1. tungsten vanadium nitride (WVN₂) in P3̄m1, No. 164: PET-MAD-S 1.6 (machine-learned potential) E_form -0.8 eV atom⁻¹
2. cubic cobalt diselenide: DFT-PBE E_form -0.3 eV atom⁻¹; vs experimental value: formation enthalpy -92.5 kJ/mol (298.15 K, from cell measurements at 343 to 431 K, electrochemical cell)